Computed values

When one impact of a neutral 15 eV Ar atom on chlorinated monoclinic HfO2(-111) (2.3 terminal Cl nm⁻², 6.9 bridging Cl nm⁻²) (incident along the normal, aimed at a point 0.1 Å from the highest Hf atom, on a line that passes 0.10 Å from Hf at the top and 1.27 Å from O 1.5 Å below the top, slab at 0 K) is calculated with r2SCAN molecular dynamics (remark: one trajectory, not a mean), the greatest recoil energy of any of the slab's Cl atoms is 1.57 eV.